Computed values

compound  symmetry  case  method  remark  Bader charge of the Ag atom (defect charge -2) [e]
HfO2  Pca21  interstitial Ag  r2SCAN meta-GGA  the guest may have taken a host atom's site; this charge state isn't settled  -0.58